First-principles data

r²SCAN run on CoNi2Si6 [Fmmm] finished: mean density of states in a window of roughly ±0.4 eV centred on E_F = 0.133 states/eV per atom
PBEsol run on (10-10)-oriented MnNbC2 surface [P63/mmc, #194], 4.9 Å film (remark: doubtful) finished: surface formation energy = 2.2 J m-2
PBEsol run on EuPtAl2Ga [Fmm2] finished: theoretical band gap = 0.0 eV
HSEsol run on (100)-oriented GeSiN2O surface [P21, #4], 19.2 Å film finished: theoretical smallest direct gap = 4.641 eV
SevenNet-l3i5 (machine-learned potential) run on Fe7Co [Im-3m, #229], V(Fe)^{×} (next to 2 Co and 6 Fe), 32-atom cell, Fe-rich finished: formation enthalpy = 1.5 eV
PBE run on (010)-oriented Li3Zn2SbO6 surface [C2/m, #12], 13.7 Å film finished: surface formation energy = 0.9 J m-2
PBEsol run on Ba3SrNb2O9 [P-3m1] finished: unit cell dimension a = 5.914 Å, unit cell dimension c = 7.658 Å
PBEsol run on (11-20)-oriented AuCuSn2 surface [P-3m1, #164], 6.3 Å film finished: mean density of states in a window of roughly ±0.2 eV centred on E_F = 0.559 states/eV per atom